formula, symmetry, case, functional, remark, result
CO(ads) on Ni(111), -, simulation cell of 0.85 nm² in the surface plane, rev-vdW-DF2, "not checked against measurements; the surface itself rearranges; a forced packing, past saturation", "ΔE_ads per adsorbate (mean, 16.5 nm^-2, negative = exothermic) -1.13 eV"
amorphous In-Zn-O with In:Zn = 2:1, -, "O atom (bonded to 3 In and 1 Zn; 2.73 Å from the defect) at an O vacancy (charge +2; the missing O was bonded to 3 In; nearest metals In at 2.1 Å, In at 2.6 Å, In at 3.4 Å, In at 3.5 Å and In at 3.5 Å)", DFT-r2SCAN, such values missed their lab check; a learned potential made the glass, ¹⁷O quadrupolar coupling constant C_Q -2.96 MHz; quadrupolar asymmetry 0.57
bare Ru(0001), -, "reaction Ru(EtCp)(dmpd) → C14H19Ru* + H* (by C-H scission; Ru(EtCp)(dmpd) = (2,4-dimethylpentadienyl)(ethylcyclopentadienyl)ruthenium) at a full inhibitor layer of 3-hexyne (bound by hexyne → C6H9* + ½ H2; 3.2 per nm²), 1.57 nm² cell, gas at 10 Pa", transition-state theory on rev-vdW-DF2//r²SCAN+rVV10, "not checked against measurements; a product has no bond to the surface, and might desorb; assumes that the H is carried off; with estimated vibrations", "log10 of net reaction events per site per second at 150 °C, disregarding competing reactions -20.6; log10 of net reaction events per site per second at 250 °C, disregarding competing reactions -16.9; log10 of net reaction events per site per second at 350 °C, disregarding competing reactions -14.3"
fifth transition state in the aqueous cleavage of the Si-O bond of SiF3-OB(OH)3⁻ (a cluster model of borosilicate glass) by HF with H3O⁺, -, "3 further explicit waters, etchant at 1 mol/L, its parts already together, associative path; at this point: Si-O breaks", ωB97M-V/SMD//B3LYP-D4, -, Wiberg bond index of the Si–O bond to the leaving group 0.07; IAO partial charge of the central Si 2.04 e; IAO charge on the leaving O -0.75 e
monoclinic HfZrO4, Pc, "lanthanum on the zirconium site (LaZr), polar orthorhombic phase, Hf and Zr in alternate (001) planes, charge +2, spin 3/2, about C1 symmetry, nucleus: Zr with 7 O at 2.01 to 2.26 Å, 2.2 Å from the atom with the most spin", DD-PBE0 on HSE06 geometries, "a lower, rearranged state exists; the ground state is unsure; the defect's images may have set the spin's place; the isotropic part lacks core polarization", Zr-91 spin-dipolar hyperfine constant A_dip (A∥ = A_iso + 2A_dip) 0.25 MHz
a-SiO2 with a surface OH coverage of 4.1 per nm², -, "reaction Ru(chd)(CO)3 → Ru(chd)(CO)2* + CO (Ru(chd)(CO)3 = tricarbonyl(1,3-cyclohexadiene)ruthenium) at a full inhibitor layer of acetic acid (bound by AcOH + OH* → C2H3O2* + H2O; 3.4 per nm²), at a gas pressure of 10 Pa, in a 1.45 nm² simulation cell", transition-state theory on HSE06-D3(BJ)//r²SCAN+rVV10, not checked against measurements; one patch of a glass that a learned potential made; the slab has a lower form; with estimated vibrations, "log10 of net reaction events per site per second at 150 °C, disregarding competing reactions -11.8; log10 of net reaction events per site per second at 250 °C, disregarding competing reactions -9.6; log10 of net reaction events per site per second at 350 °C, disregarding competing reactions -8.1"
GaF3(01-12) at its fivefold site, -, "reaction Ga* + 3 F* + 2 Sn(acac)2(g) → Ga vacancy + GaF(acac)2(g) + 2 SnF(acac)(g) at a top Ga atom (originally bonded to 5 F), 2.01 nm² cell", RPBE//r²SCAN+rVV10, r2SCAN+rVV10 missed its lab check on which materials etch, overall ΔE per removed atom 0.70 eV
clean (001) surface of silicon with 2×1 periodicity, -, "reaction SiF4(g) → SiF3* + F* (dissociative adsorption; the two halves go to the two atoms of one dimer) at whichever two nearby dimer atoms give the lowest path (bare Si and bare Si), 2.36 nm² slab cell", r²SCAN+rVV10, this method missed its lab check on barriers, "ΔE‡ (from the adsorbed state) 0.40 eV; TS energy vs. separated reactants 0.08 eV; E_a,rev 1.88 eV; effective energy barrier (largest climb from any state to any later state on the path) 0.40 eV"
zinc-blende GaAs, F-43m, "B on Ga's site next to interstitial H, charge 0, C3v symmetry, local vibrational mode: the highest of 4, mainly a stretch of B-H", DFT-r2SCAN, -, fraction of the mode's kinetic energy localized on the defect's H atom 0.93; fraction of the mode's kinetic energy localized on the defect's B atom 0.07; displacement angle θ relative to ⟨111⟩ (defect H) 0 degrees
"rupture of the boron–oxygen bond of B(OH)F–OSi(OH)3, a molecular model of borosilicate glass, through H3O⁺-mediated acid hydrolysis in water", -, "1 M etchant, 3 more waters treated explicitly, associative channel", LC-ωPBE-D3(BJ)/SMD//B3LYP-D4, "this method missed its lab check; probably too high, as the hydronium must stay beside the bond", largest free energy barrier at 25 °C measured from the reactants or any preceding minimum 61.0 kJ mol⁻¹; log10 of the Eyring rate constant per bond (s⁻¹) at 25 °C and 1 M etchant 2.1
"In-Ga-Zn oxide (amorphous, 4:1:1 metal atomic ratio)", -, "H atom (of a hydroxyl; nearest O at 0.999 and 1.66 Å; its O has In at 2.07 Å (which has 5 O), In at 2.16 Å (6 O)) at interstitial H (charge +1; as a hydroxyl; nearest metals In at 2.7 Å, In at 2.8 Å, In at 2.9 Å, In at 3.0 Å and In at 3.1 Å)", DFT-r2SCAN, "such values missed their lab check, which had only other elements; a learned potential made the glass; includes a lasting rearrangement of the glass", electric quadrupole coupling constant C_Q of the ²H nucleus 0.197 MHz; quadrupolar asymmetry 0.04
tetragonal P42/nmc Hf0.5Zr0.5O2 with Gd substituting 12.5% of the cation sites and charge-compensating vacancies on 3.12% of the O sites, -, "ε_xx = ε_yy = 0% referred to the polar phase's (111) plane, this phase's own lowest-energy orientation, one SQS realization, Hf14Zr14Gd4O62", DFT-PBEsol, "not checked against measurements; the tetragonal cell is distorted, and is tetragonal only on average; nearer to cubic than to tetragonal", "shortest cell edge in the pseudocubic setting 5.125 Å; pseudocubic lattice parameter b_pc, with a_pc ≤ b_pc ≤ c_pc 5.133 Å; longest pseudocubic lattice parameter 5.150 Å"
cleavage of the FeF–F bond in gas-phase FeF2, -, -, B2GP-PLYP-D3(BJ)//ωB97X-D3(BJ), not checked against measurements; a ground state's spin is unsure, bond dissociation energy (BDE) at 0 K 5.69 eV
clean (001) surface of silicon with 2×1 periodicity, -, "reaction In (adatom) + Si (top layer) → In (top layer) + Si (adatom) (incorporation of an adatom), 2.36 nm² slab cell", HSE06-D3(BJ)//r²SCAN+rVV10, not checked against measurements; includes a change in the dimers' buckling and spins; includes a rearrangement of the surface, ΔE_inc (negative if favourable) 0.59 eV
a (001) superlattice of rutile TiO2 and ZrO2, -, "5 and 1 cation planes in turn, stress-free, space group Cmcm, the ideal rutile cell's axes a ≤ b, single domain at 0 K and fixed strain", r²SCAN+rVV10 with PBEsol's Born charges and ε∞, this method missed its lab check; the rutile cell can't hold a distortion that may lower it; undoped rutile TiO2 comes out much too soft, out-of-plane ε_r between E = ±1 MV/cm 252; electric-field-induced polarisation along the stacking direction at 1 MV/cm 22.18 μC/cm²; capacitive energy density with an electric field of 1 MV/cm across the layers 8.24 J/cm³
gas-phase dissociative ionization e⁻ + BiPh → Bi + Ph⁺ + 2 e⁻, -, -, ωB97M-V//ωB97X-D3(BJ), not checked against measurements, 0 K thermochemical threshold energy 10.40 eV
bond scission of adsorbed Mo(C2H5)F that gives Mo(C2H5)* and F* on molybdenum (110), -, -, r²SCAN+rVV10//rev-vdW-DF2, this method puts whole depositions too far uphill, "energy change of the surface reaction, each species adsorbed on its own 0.50 eV"
porous methylated silica glass (SiCOH) containing two CH3 groups per three Si (modeled by Si27C18O45H54), -, "reaction Si-O + H2O → Si-OH + H-O of one molecule with one Si-O bond, product, one typical site with d(Si–O) = 1.62 Å and ∠Si–O–Si = 141° before reaction, attacked Si bound to 3 O + 1 C, leaving O to 2 Si", r²SCAN+rVV10, the glass is a bond-switching model, Si(attacked)–O(leaving) distance 3.31 Å; r(Si_attacked–O_molecule) 1.65 Å; separation of the migrating hydrogen from the molecule-derived oxygen 1.79 Å; distance d(O–H) between the leaving and transferred atoms 0.98 Å
4H-SiC, -, "magnesium interstitial defect (Mg_{i}), at the lowest point of the migration energy curve", DFT-HSE06, not checked against measurements, "relaxation volume for q = +2, E_F at the VBM 10.0 Å3; relaxation volume ΔV_rel of the +2 charge state, Fermi energy at the conduction band edge 10.8 Å3"
antipolar Pbca ZrO2 (100) slab in vacuum (6 cation layers), -, "indices based on a 10.1 × 5.3 × 5.1 Å unit cell, +3% in-plane biaxial strain, no adsorbates", one-shot HSE06 on r²SCAN+rVV10 orbitals and geometries, not checked against measurements; it may have no barrier to the lower form; only metastable; the k-mesh can miss a band edge, ionisation energy (mean of both faces) 8.16 eV; electron affinity χ (two-surface average) 3.19 eV; calculated energy gap (counting any surface states) 4.97 eV
gas-phase dissociative electron attachment e⁻ + SiMe3(O2CH) → SiMe3 + O2CH⁻, -, -, ωB97M-V//ωB97X-D3(BJ), not checked against measurements, 0 K thermochemical threshold energy 2.00 eV
one Bi atom on suspended single-layer 1H-MoS2 with one O substituting for S on the upper side, -, "deposited from above, final relaxed position", r²SCAN+rVV10, -, Bader partial charge of bismuth 0.23 e; m_Hirshfeld(Bi) 2.48 Bohr magnetons; total spin moment M_tot 3 Bohr magnetons; shortest bismuth–oxygen distance 2.86 Å
NbReSi, Ima2, "r2SCAN structure, axes c < a < b", LAK + Boltzmann transport with a constant mean free path, not checked against measurements, "[ρ(B) − ρ(0)]/ρ(0) (orbital, B ⊥ J, mean of three axes, Bλ = 100 T nm) 1.7 %; [ρ(B) − ρ(0)]/ρ(0) (orbital, B ⊥ J, mean of three axes, Bλ = 1000 T nm) 59 %; relative resistivity change from orbital motion in a longitudinal magnetic field, averaged over three axes at Bℓ = 100 T nm 0.55 %; relative resistivity change from orbital motion in a longitudinal magnetic field, averaged over three axes at Bℓ = 1000 T nm 13 %"
monoclinic ScAl7N8, Cm, "arsenic on the nitrogen site (AsN), ordered alloy, 2a site coordinated by 4 Al at an average distance of 1.94 Å, under the growth conditions most favorable for this defect, Δμ_As = 0 eV and Δμ_N = -1.17 eV relative to the elemental phases", r²SCAN with HSE06 band edges + a polaron self-interaction correction, the host itself is unstable; the chemical potentials are unsure; not checked against measurements, formation energy at the VBM for charge state +1 1.43 eV